DFT results

When LiPrTiO4 in P4/nmm is calculated with HSE (remark: 4f levels left out), the computed smallest direct gap is 4.17 eV.
We ran HSE on NaCd2InTe4 in I-42m and found that its computed smallest direct gap is 1.76 eV, its computed band gap with SOC is 1.50 eV and its computed smallest same-k valence-to-conduction gap with SOC is 1.50 eV.
When K3NpF8 in I4/mmm is calculated with HSE, the computed smallest direct gap is 3.43 eV.
We ran HSE on YScO2(O2) in Cm and found that its computed smallest direct gap is 5.62 eV and its computed band gap with SOC is 5.45 eV.